Within HSE03, Ti2TaPd3Ge3 (Amm2) is found to have a density of states within about 0.2 eV of the Fermi energy of 0.373 states/eV per atom.
Within r2SCAN+SOC, GeSi6C (#160) ([1-100] axis strained uniaxially by +0.8%) is found to have a density of states within about 0.2 eV of the Fermi energy of 0.037 states/eV per atom.
SrCaPt2Ga (Imm2) was studied in WC, where its density of states within about 0.2 eV of the Fermi energy equals 0.399 states/eV per atom.
Within DFT (LDA), La2Rh (R-3m) (-2.4% biaxial strain in the (0001) plane, other dimensions held) (remark: doubtful: it relaxed to a cell whose proportions differ from the given one's by over 8%) is found to have a density of states within about 0.2 eV of the Fermi energy of 0.913 states/eV per atom, a Fermi velocity averaged over the Fermi surface of 4.281 10⁵ m/s, an E_strain of 12.02 meV per atom and a mean in-plane stress σ∥ (positive = tensile) of -2.951 GPa.
Within TASK, HfCo5 (Cmmm) is found to have a density of states within about 0.2 eV of the Fermi energy of 0.662 states/eV per atom, a spin polarization near the Fermi level of -66.89 % and a maximum local spin moment of 1.755 μB.
Pt2Rh3Al5 (P4/mmm) was studied in rSCAN, where its density of states within about 0.2 eV of the Fermi energy equals 0.398 states/eV per atom.
Within MS-B86bl, intermetallic Zn2Sn (#225) is found to have a density of states within about 0.2 eV of the Fermi energy of 0.267 states/eV per atom and a Fermi velocity averaged over the Fermi surface of 11.48 10⁵ m/s.
Within r2SCAN+SOC, calcium palladium aluminum silicide (CaPdAlSi2) (#119) ((100) in-plane biaxial strain of +1.2%) is found to have a density of states within about 0.2 eV of the Fermi energy of 0.208 states/eV per atom, an E_strain of 3.273 meV per atom and a mean in-plane stress σ∥ (positive = tensile) of 2.437 GPa.
Within DFT (LDA), W3Ti2C2N3 (#187) is found to have a density of states within about 0.2 eV of the Fermi energy of 0.549 states/eV per atom.
SnZnAsSb (#160) was studied in DFT-PBEsol, where its density of states within about 0.2 eV of the Fermi energy equals 0.054 states/eV per atom, its G_VRH equals 24.37 GPa, its VRH Young's modulus equals 62.78 GPa, its elastic tensor component C11 equals 93.59 GPa, its elastic tensor component C12 equals 34.74 GPa and its elastic tensor component C13 equals 24.16 GPa.
SrLaIr4 (F-43m) was studied in DFT-PBEsol, where its density of states within about 0.2 eV of the Fermi energy equals 0.998 states/eV per atom, its G_VRH equals 57.36 GPa, its VRH Young's modulus equals 155.7 GPa, its elastic tensor component C11 equals 244.9 GPa, its elastic tensor component C12 equals 149.2 GPa and its elastic tensor component C44 equals 64.77 GPa.
Heusler GaNi2Nb was studied in DFT-r2SCAN, where its density of states within about 0.2 eV of the Fermi energy equals 0.568 states/eV per atom and its Fermi velocity averaged over the Fermi surface equals 3.500 10⁵ m/s.